Calculated properties

rVV10 gives a BaPd₂P₄(100) slab (#139) (film 3.4 angstroms in thickness) a work function of 4.76 eV.